Calculated properties

DFT (r2SCAN) gives antisite Cd on the Te sublattice in zincblende CdTe (charge +2, atom: Cd with 4 Cd at 3.32 to 3.44 Å, part of the defect) a ground-state q_Bader(Cd) of 0.11 e and a shift in the QTAIM atomic charge of Cd from its value in the defect-free crystal of -0.49 e.